Calculated properties

| Formula | System | Method | Remark | Quadrupole coupling C_Q of ¹⁷O [MHz] | Field-gradient asymmetry η |
|---|---|---|---|---|---|
| amorphous InGaZnO4 of low density (4.75 g/cm³) | O atom (bonded to 2 In and 2 Zn; 2.89 Å from the defect) at an O vacancy (charge 0; the missing O was bonded to 2 In, 1 Ga and 1 Zn; nearest metals Zn at 1.8 Å, Ga at 1.9 Å, In at 2.6 Å, In at 2.6 Å and Ga at 3.3 Å) | DFT (r2SCAN) | such values missed their lab check; a learned potential made the glass | -2.87 | 0.61 |